First-principles data

Bi3AuCo in P2_1/m, no. 11
functional: HISS+SOC
electronic DOS in a window of about ±0.2 eV centered on the Fermi energy: 0.301 states/eV per atom

ZrSnPtS6 in P3m1
functional: DFT-LDA
electron effective mass: 0.52 m0